DFT results

DFT (PBEsol) gives the (101) surface of ZrNb2N [P4/nmm] (9.4 Å film) a vacuum work function of 3.8 eV.
DFT (PBEsol) gives the (001) surface of Y4RhNi [C2/c] (7.6 Å film) a vacuum work function of 3.3 eV.
r2SCAN+rVV10 predicts that the half-Heusler ZrNiBi(110) surface (11.0 Å thick film) has a vacuum work function of 4.1 eV.
optB88-vdW predicts that the Ca5Ga(101) surface [P4/mmm] (10.9 Å thick film) has a vacuum work function of 1.6 eV.
r2SCAN meta-GGA gives a (010) film of In5P2Sb3 (about 9 Å thick (on the ordered crystal's own axes)) a vacuum work function of 4.6 eV.
r2SCAN meta-GGA gives the MoRu2Si(110) surface [P4/mmm] (4.0 Å thick film) a vacuum work function of 4.7 eV.
HSE06 hybrid DFT gives a slab cut parallel to the (11-20) plane of Co2Ni7 (roughly 8 Å in thickness, a {211} face of the cubic parent, outermost nickel substituted with aluminum) (remark: doubtful) a vacuum work function of 4.4 eV.
HSE06 hybrid DFT gives a neutral S monovacancy (next to 1 Sn and 2 Ta) in a sheet of TiSn2TaS8 (36-site supercell) (remark: doubtful) a vacuum work function of 5.4 eV.
DFT (PBEsol) gives the La6PtSe5(010) surface [C2/m] (6.4 Å thick film) (remark: doubtful) a vacuum work function of 2.8 eV.
r2SCAN meta-GGA predicts that the Sr2Ti2Bi2OF2(100) surface [I4/mmm] (8.1 Å thick film) has a vacuum work function of 2.4 eV.
HSE06 hybrid DFT gives a (10-11) film of Ba4Au3 (about 9 Å thick, with Ca for the outermost Ba) a vacuum work function of 2.7 eV.
r2SCAN meta-GGA predicts that the Cu2FeAlO4(11-20) surface [P-3m1] (4.2 Å thick film) (remark: doubtful: the cell's symmetry or starting geometry may have kept it from a lower structure) has a vacuum work function of 4.7 eV.
r2SCAN meta-GGA predicts that the SrNiCuSi(11-20) surface [P-6m2] (4.0 Å thick film) has a vacuum work function of 3.3 eV.
DFT-LDA gives the (0001) surface of NbCo2Ni [R-3m] (18.5 Å film) (remark: doubtful) a vacuum work function of 4.8 eV.
HSE06 hybrid DFT predicts that the Hf3Ti2C2N3(010) surface [Imm2] (6.7 Å thick film) has a vacuum work function of 2.7 eV.
DFT (PBEsol) predicts that the CoPd2(001) surface [Immm] (12.1 Å thick film) has a vacuum work function of 4.7 eV.